{"formula": "NbSeS", "sg": "P63mc", "xc": "hybrid DFT (HSE06)", "calculated E_gap [eV]": 0.6}